Computed values

Crystal; System; Method; Remark; dTS(Ir-C), breaking bond [Å]; ν_imag of the transition state (magnitude, slab frozen) [1/cm]; net Bader charge on the adsorbate in the activated complex [e]; E_ZPE(TS) − E_ZPE(IS) [eV]
the reaction Ir(acac)(CO)2* → Ir(acac)(CO)* + CO* on Ir(211) precovered with 1.6 acac per nm²; 1.82 nm² cell, acac: acetylacetonate; rev-vdW-DF2; "the layer has a lower arrangement that the search missed; the layer rearranges into a higher form than its reference, and a lower one may exist; the search may have missed a lower arrangement of the layer"; 2.27; 107; -0.42; -0.01